DFT results

1. CsInH [R-3m, no. 166]: r2SCAN+rVV10 CIE L* 66, a* (CIELAB colour) -5, CIELAB yellow-blue coordinate b* -2, CIE 1976 a,b chroma 6
2. Cr2IrB2 [Immm, no. 71]: r2SCAN CIE L* 78, a* (CIELAB colour) -1, CIELAB yellow-blue coordinate b* -1, CIE 1976 a,b chroma 2
3. La2Cu2Al [C2/c, no. 15]: r2SCAN CIE L* 83, a* (CIELAB colour) -2, CIELAB yellow-blue coordinate b* 6, CIE 1976 a,b chroma 6
4. LaPdGe [I41md, no. 109]: r2SCAN CIE L* 70, a* (CIELAB colour) 9, CIELAB yellow-blue coordinate b* -1, CIE 1976 a,b chroma 10
5. AcPd4H6 [P1, no. 1]: r2SCAN CIE L* 67, a* (CIELAB colour) 1, CIELAB yellow-blue coordinate b* 5, CIE 1976 a,b chroma 5
6. Pd8SiAs2 [C2/m, no. 12]: r2SCAN CIE L* 79, a* (CIELAB colour) 1, CIELAB yellow-blue coordinate b* 6, CIE 1976 a,b chroma 6
7. Ba2Pt6SnAs [C2/m, no. 12]: r2SCAN CIE L* 78, a* (CIELAB colour) -1, CIELAB yellow-blue coordinate b* 2, CIE 1976 a,b chroma 2
8. LaGeSi [I-4m2, no. 119]: r2SCAN CIE L* 79, a* (CIELAB colour) 4, CIELAB yellow-blue coordinate b* 7, CIE 1976 a,b chroma 8
9. Rb2Cu2ZrSe4 [C2/m, no. 12]: r2SCAN+rVV10 CIE L* 61, a* (CIELAB colour) 4, CIELAB yellow-blue coordinate b* 9, CIE 1976 a,b chroma 10
10. Y2AuC [P63/mmc, no. 194]: r2SCAN CIE L* 75, a* (CIELAB colour) 0.00, CIELAB yellow-blue coordinate b* -9, CIE 1976 a,b chroma 9
11. HoCuSb2 [P4/nmm, no. 129]: r2SCAN CIE L* 75, a* (CIELAB colour) 1, CIELAB yellow-blue coordinate b* 0.00, CIE 1976 a,b chroma 1
12. Pt2Ag4Au3 [C2/m, no. 12]: r2SCAN CIE L* 82, a* (CIELAB colour) 0.00, CIELAB yellow-blue coordinate b* 7, CIE 1976 a,b chroma 7
13. SrPd3Ge2 [Imma, no. 74]: r2SCAN CIE L* 76, a* (CIELAB colour) -6, CIELAB yellow-blue coordinate b* 6, CIE 1976 a,b chroma 9
14. SrAu2Ga3 [C2/m]: r2SCAN CIE L* 84, a* (CIELAB colour) 0.00, CIELAB yellow-blue coordinate b* 5, CIE 1976 a,b chroma 5
15. La4ScMg [P4/mmm, no. 123]: r2SCAN CIE L* 85, a* (CIELAB colour) 0.00, CIELAB yellow-blue coordinate b* -1, CIE 1976 a,b chroma 1
16. CaScAl4 [F-43m, no. 216]: r2SCAN CIE L* 83, a* (CIELAB colour) -7, CIELAB yellow-blue coordinate b* 5, CIE 1976 a,b chroma 9